Task: estimate the SCAN+rVV10 result for Sn substituting for Ti (site 2 of 2) in D024 TiPt3 (P63/mmc) (1 in 8) (remark: doubtful: the average over energy may be far from the value at the Fermi level itself, and can even change the other way).
Answer: density of states within about 0.4 eV of the Fermi level 0.486 states/eV per atom

Q: What does DFT (PBEsol) give for Zn substituting for Al in Ca2Rh3Al (R-3m) (1 in 4)?
A: The density of states within about 0.4 eV of the Fermi level is 0.735 states/eV per atom.

Task: estimate the HSE12s result for Pb substituting for Al in Fe3Al (Fm-3m) (25% Pb).
Answer: density of states within about 0.4 eV of the Fermi level 0.396 states/eV per atom, spin polarisation near the Fermi level -40.04 %, net spin moment of the cell 35.68 μB and largest spin moment on one atom 3.229 μB

Task: estimate the DFT-LDA result for orthorhombic TaMoW₂Se₈ (No. 25).
Answer: density of states within about 0.4 eV of the Fermi level 0.291 states/eV per atom

Q: What does DFT (r2SCAN) give for a neutral Si interstitial in Ge4SiC (I-4m2) (30-atom cell)?
A: The density of states within about 0.4 eV of the Fermi level is 0.043 states/eV per atom.

Task: estimate the GFN1-xTB (tight binding) result for Al substituting for Si (site 3 of 10) in Si5C (Cm) (1 in 30).
Answer: density of states within about 0.4 eV of the Fermi level 0.107 states/eV per atom

Task: estimate the DFT (r2SCAN) result for Ge substituting for Sn in In3Sn (P4/mmm) (1 in 8).
Answer: density of states within about 0.4 eV of the Fermi level 0.459 states/eV per atom

Q: What does r2SCAN+rVV10 give for tetragonal RhCo₂Ni₉ (No. 123)?
A: The density of states within about 0.4 eV of the Fermi level is 1.068 states/eV per atom, the spin polarisation near the Fermi level is -70.34 % and the largest spin moment on one atom is 2.052 μB.